crystal	symmetry	case	method	mean atomic volume [Å^3/atom]
orthorhombic La1 Lu1 O3	Pnma, no. 62	uniaxial strain ∥ [010]: +3%	SevenNet-l3i5 (machine-learned potential)	14.9